We ran PBEsol ΔSCF on HSE06 geometries on a Si atom (bonded to 3 O at 1.61 to 1.63 Å and 1 Si at 2.48 Å; 1.2 Å from the defect's centre; 2.1 Å into the amorphous SiO2 from the interface) at an O vacancy (charge 0; 1.0 Å into the amorphous SiO2 from the interface) in a stack of SiO2 on Si(111) (remark: atoms' shifts narrowly missed their lab check; one small model of the interface; the frozen core made Si's shifts 12% too large in test molecules) and found that its core-level Si 2p binding-energy shift (relative to the same atom without the defect) is -0.68 eV, its initial-state part of the Si 2p shift (relative to the same atom without the defect) is 0.15 eV and its final-state (screening) part of the Si 2p shift (relative to the same atom without the defect) is -0.83 eV.
We ran HSE06 ΔSCF on a Si atom (bonded to 3 O at 1.61 to 1.63 Å and 1 Si at 2.46 Å; 1.5 Å from the defect's centre; 3.6 Å into the amorphous SiO2 from the interface at the C face (000-1) of 4H-SiC) at an O vacancy (charge 0; 2.3 Å into the amorphous SiO2 from the interface at the C face (000-1) of 4H-SiC) in a stack of nitrided SiO2 on the polar faces of 4H-SiC (remark: atoms' shifts narrowly missed their lab check; one small model of the interface; the frozen core made Si's shifts 12% too large in test molecules) and found that its core-level Si 2p binding-energy shift (relative to the same atom without the defect) is -0.86 eV.
We ran HSE06 ΔSCF on r²SCAN geometries on Cu replacing Hf in tetragonal hafnium silicate in I4₁/amd, no. 141 (charge -3, atom: Si with 4 O at 1.59 to 1.65 Å, 3.0 Å from the defect) (remark: such values missed their lab check; the frozen core may make Si's shifts 10 to 20% too large) and found that its core-level Si 2p binding-energy shift (relative to the perfect crystal) is -1.38 eV.